First-principles data

Compound  Symmetry  Functional  Result
SrAu$_{10}$Zn$_2$  No. 69  r²SCAN  Sr 4d contribution to N(E$_F$) in states per eV per Sr atom 0.32; Au 5d contribution to N(E$_F$) in states per eV per Au atom 0.071; Zn 3d contribution to N(E$_F$) in states per eV per Zn atom 0.009
Rb6I3Br2Cl  C2/m  HSE06  computed bandgap 4.87 eV